BeZnS2 [I-42d], neutral vacancy on the Be sublattice, periodic cell with 32 atoms; r²SCAN (remark: doubtful: the moment doesn't fit the electron count, so bands are partly filled on this k-mesh); net spin magnetic moment per cell: 1.788 μ_B; highest spin moment of any atom: 0.228 μ_B
ε-diindium trisulfide, Ti replacing In, 1 of 16 replaced; r²SCAN+rVV10; net spin magnetic moment per cell: 0.926 μ_B; highest spin moment of any atom: 0.747 μ_B
GaF3 [R-3c], neutral F vacancy, 32-atom cell; r²SCAN-L; net spin magnetic moment per cell: 1 μ_B; highest spin moment of any atom: 0.171 μ_B
Ba3SiO5 (tribarium silicate) [I4/mcm], Na replacing Si, 1 of 4 replaced; DFT-LDA; net spin magnetic moment per cell: 3 μ_B; highest spin moment of any atom: 0.462 μ_B
4H-carborundum, Ag replacing Si (site 1 of 2), 6.25% Ag doping; GGA-PBEsol (remark: doubtful); net spin magnetic moment per cell: 0.999 μ_B
Na2PbI4 [Cmmm], Ag replacing Pb, 1 of 4 replaced; r²SCAN+rVV10; net spin magnetic moment per cell: 1 μ_B; highest spin moment of any atom: 0.195 μ_B
CsLaTe2 [R-3m], neutral vacancy on the Te sublattice, periodic cell with 28 atoms; r²SCAN (remark: doubtful: the moment doesn't fit the electron count, so bands are partly filled on this k-mesh); net spin magnetic moment per cell: 0.848 μ_B; highest spin moment of any atom: 0.058 μ_B
WO3 [Pbcn], Ru substituting for W, 1 in 8; optB88-vdW (remark: doubtful: the moment doesn't fit the electron count, so bands are partly filled on this k-mesh); net spin magnetic moment per cell: 1.777 μ_B; highest spin moment of any atom: 0.910 μ_B
post-perovskite magnesium metasilicate, Cr replacing Si, 25% Cr doping; r²SCAN; net spin magnetic moment per cell: 2 μ_B; highest spin moment of any atom: 1.826 μ_B
CdGa2SiO6 [P-3m1], neutral Cd vacancy, 40-atom cell; r²SCAN+rVV10; net spin magnetic moment per cell: 2 μ_B; highest spin moment of any atom: 0.253 μ_B
K2Li3I5 [C2/m], neutral Li vacancy (6-fold site), 30-atom cell; RS-DDH (remark: doubtful); net spin magnetic moment per cell: 1 μ_B
SnSi3O8 [C2], neutral Si vacancy (site 1 of 2), 24-atom cell; r²SCAN; net spin magnetic moment per cell: 4 μ_B
MgZn5S3Se3 [Cm], P substituting for S (next to 2 Mg and 2 Zn), 11.1% P; PBEsol+U; net spin magnetic moment per cell: 0.988 μ_B; highest spin moment of any atom: 0.227 μ_B
MgMn2P2O8F2 [P1], neutral vacancy on the F sublattice (next to 1 Mg and 1 Mn), periodic cell with 30 atoms; DD-PBE0; net spin magnetic moment per cell: 17 μ_B; highest spin moment of any atom: 4.564 μ_B
α-FeSO4 [Cmcm], neutral Fe-on-S antisite, 36-atom cell; r²SCAN+rVV10; net spin magnetic moment per cell: 32 μ_B; highest spin moment of any atom: 3.858 μ_B
In2GaP2As [Cm], neutral In vacancy (site 1 of 4), 36-atom cell; optB88-vdW (remark: doubtful: the moment doesn't fit the electron count, so bands are partly filled on this k-mesh); net spin magnetic moment per cell: 1.166 μ_B; highest spin moment of any atom: 0.223 μ_B